ilmenite-type CuVO3 in R-3 by HSE06 hybrid DFT → magnetization M 0.00 μB/atom
Zr8S in P6_3/mcm by r2SCAN meta-GGA → magnetization M 0.00 μB/atom
Zr11N12 in P-3m1 by r2SCAN meta-GGA → magnetization M 0.00 μB/atom
Ba2Sr2AsPH2 in P2_1 by r2SCAN+rVV10 → magnetization M 0.00 μB/atom
BaSr7Ti8O24 in Pm-3m by r2SCANh → magnetization M 0.00 μB/atom
Pd3BH in R-3c by r2SCAN meta-GGA → magnetization M 0.00 μB/atom
MgMnGe3O8 in P63mc by r2SCAN+U → magnetization M 0.00 μB/atom
Cs6Rb2HfSnO8 in Pc by r2SCAN meta-GGA → magnetization M 0.00 μB/atom
IrSiSe in P21/c by r2SCAN meta-GGA → magnetization M 0.00 μB/atom
lead metaniobate in Pbcn by HSE06 hybrid DFT → magnetization M 0.00 μB/atom
Zn2W3O8 in P6_3mc by r2SCAN+U → magnetization M 0.00 μB/atom
Ag2MgGeS4 in Pc by r2SCAN meta-GGA → magnetization M 0.00 μB/atom
CaLaAg2O4 in P4/mmm by DFT (PBEsol) → magnetization M 0.00 μB/atom
AcCd2Zn2 in I4/mmm by r2SCAN meta-GGA → magnetization M 0.00 μB/atom
HfZrO in Cmmm by r2SCANh → magnetization M 0.00 μB/atom
Tl2Au4S3 in Pmmn by r2SCAN meta-GGA → magnetization M 0.00 μB/atom